A substitutional Cu impurity at the Si site in α-quartz silica (charge -2, spin 1/2, about C2 symmetry) was studied in HSE06, where its net spin on all the Cu atoms equals 0.82 electrons, its net spin on all the O atoms equals 0.17 electrons and its net spin on all the Si atoms equals 0.01 electrons. Cu on Ti's site in rutile TiO2 (space group P42/mnm) (charge -2, spin 1/2, about C2h symmetry) was studied in HSE06, where its net spin on all the Cu atoms equals 0.78 electrons, its net spin on all the O atoms equals 0.22 electrons and its net spin on all the Ti atoms equals 0.00 electrons. A Cu–vacancy defect pair (Cu_Zn–V_Zn) in zinc oxide (ZnO) (charge -1, spin 1, about Cs symmetry) was studied in r2SCAN on HSE06 geometries, where its net spin on all the Cu atoms equals 0.89 electrons, its net spin on all the O atoms equals 1.02 electrons and its net spin on all the Zn atoms equals 0.09 electrons.